First-principles data

Br2 La2 Te1 [R-3m, #166] / r2SCAN+rVV10 / bulk elastic modulus: 25 GPa